Calculated properties

r2SCAN+rVV10 run on SiO2(101) (α-cristobalite, single SiOH: 4.9 nm⁻²), P atom (in C2H6O3P; bonded to 3 O, and to O of the surface) of the adsorbed product of the step O-H* + PO(OMe)3 → O-PO(OMe)2* + MeOH, 0.61 nm⁻² coverage (remark: the product may have lower forms) finished: d_min(P–O) = 1.48 Å, max. P-O bond distance = 1.56 Å, adsorbate–substrate bond distance d(P–O) = 1.58 Å, perpendicular height above the outermost heavy atom of the adsorbate-free substrate = 1.3 Å